DFT results

Calculations on neutral V_O (next to 2 Ga and 1 In) in ordered In0.5GaAl0.5O3 (#8) (30 atoms per supercell, pure elements as reference) with r2SCAN yield a formation energy E_f of 3.33 eV. Calculations on PdNiGe2 (110) (#25) (d_slab = 9.7 Å) with LDA yield a vacuum work function of 4.93 eV. Calculations on the (001) surface of osbornite (titanium mononitride) (d_slab = 8.4 Å) with LDA yield a γ_surf of 1.75 J/m^2. With PBE+D3(BJ), we obtain for BiSbSeTe2 (#6) a ΔH_f of -0.22 eV/atom.